Simulation summary

When the complex formed by a Mg-for-Hf substitution and a Li interstitial defect (Mg_Hf–Li_i) in monoclinic HfO2 (in the q = -1 charge state) is calculated with r²SCAN, the Bader charge of O (one atom 1.7 Å from the defect's centre) is -1.36 e, the Bader charge of O (one atom 1.8 Å from the defect's centre) is -1.36 e, the Bader charge of O (one atom 1.9 Å from the defect's centre) is -1.41 e, the Bader charge of O (one atom 2.5 Å from the defect's centre) is -1.34 e, the Bader charge of O (mean over 2 atoms 2.8 Å from the defect's centre) is -1.35 e and the Bader charge of O (one atom 2.9 Å from the defect's centre) is -1.34 e.
When a surface O atom (bonded to H and Al, and to Nb of the adsorbate; donating 2 H bonds to O; 0.2 Å above the adsorbate-free surface's top heavy atom) beside intact adsorbed Nb(OEt)5 on hydroxylated alpha-phase Al2O3 (0001) with 15.3 × 10¹⁴ bridging OH groups per cm² (θ = 0.73 nm⁻²) is calculated with r²SCAN on r²SCAN+rVV10 geometries, the Bader charge of O (ground state) is -1.48 e and the Bader charge of O (with the core hole, counting its charge) is -0.92 e.
We ran r²SCAN on r²SCAN+rVV10 geometries on a surface O atom (bonded to 3 Zr, and to Ti of the adsorbate; 0.4 Å below the adsorbate-free surface's top heavy atom) beside intact adsorbed Ti(NMe2)4 on clean (-111)-oriented monoclinic ZrO2 surface (θ = 0.75 nm⁻²) and found that its Bader charge of O (ground state) is -1.37 e and its Bader charge of O (with the core hole, counting its charge) is -0.84 e.
We ran r²SCAN on the complex formed by a Ge-for-La substitution and a La-site vacancy (Ge_La–V_La) in A-type La2O3 (charge -2, atom: O with 3 La at 2.28 to 2.30 Å, 2.5 Å from the defect) and found that its Bader charge of O (ground state) is -1.33 e and its change in the Bader charge of O (from the perfect crystal) is 0.04 e.
When an O atom (in C4H12NO3Si; bonded to 2 O; accepting an H bond from O) of the adsorbed product of the step O-SiH2(NHtBu)* + O3 → O-SiH(NHtBu)(OOOH)* (earlier: SiH2(NHtBu)2 binds at O-H and loses NHtBu as tBuNH2) on α-cristobalite SiO2(101) with 4.9 single silanols per nm² (coverage 0.61 per nm²) is calculated with r²SCAN on r²SCAN+rVV10 geometries (remark: the product may have lower forms; less sure, as electrons probably drifted into a level that the hole pulls down), the Bader charge of O (with the core hole, counting its charge) is 0.03 e and the adsorbate's gain of Bader electrons with the core hole (which overstates the charge transfer) is 0.12.